Computed values

crystal; case; method; remark; mean length of the stretching bonds [Å]; Cartesian force constant between the bond's two atoms (along the bond) [eV/Å²]; share of the named motion in the band [%]
low-cristobalite SiO2(101) (single-silanol coverage: 4.9 nm⁻²); band of the Si-O stretch of OH bonded to La and Si (2 modes per cell) at the reacting site before the step La-O-H* + Hf(NMe2)4 → La-O-Hf(NMe2)3* + HNMe2 (earlier: LaCp3 binds at O-H and loses Cp as CpH, then H2O replaces the grafted group's Cp with OH, releasing CpH (twice)), A_cell = 1.6 nm²; r2SCAN+rVV10; other bonds also changed, which the equation doesn't show; 1.626; 25.7; 80